{"compound": "slab model of the antipolar orthorhombic Pbca HfO2 (100) surface (free-standing, 6 cation layers)", "system": "indexed on a 10.0 × 5.2 × 5.0 Å cell, with 3 H2O taken up on each face per 26 Å² cell", "method": "r2SCAN+rVV10", "remark": "this method missed its lab check; the bare film is only metastable", "integral adsorption energy per H2O, starting from the uncovered film (negative for exothermic uptake) [eV]": -1.570}
{"compound": "a free-standing (101) film of 5 cation layers cut from tetragonal (P42/nmc) Hf0.5Zr0.5O2", "system": "indexed on a 3.6 × 3.6 × 5.2 Å cell, Hf and Zr in alternate planes, with 1 NH3 taken up on each face per 45 Å² cell", "method": "one-shot HSE06 on r2SCAN+rVV10 orbitals and geometries", "remark": "not checked against measurements; the bare film is only metastable; it may have no barrier to the lower form; only metastable", "integral adsorption energy per NH3, starting from the uncovered film (negative for exothermic uptake) [eV]": -1.175}
{"compound": "free-standing (001) slab of polar orthorhombic (Pca21) ZrO2 with 3 cation layers", "system": "polar axis c, with 1 × (OH⁻ added on the positive face and H⁺ added on the negative face) per 27 Å² cell", "method": "r2SCAN on r2SCAN+rVV10 geometries", "remark": "not checked against measurements; the bare film is only metastable", "ΔE per surface charge pair added by H2O uptake, vs. the bare slab (negative if favorable) [eV]": -3.233}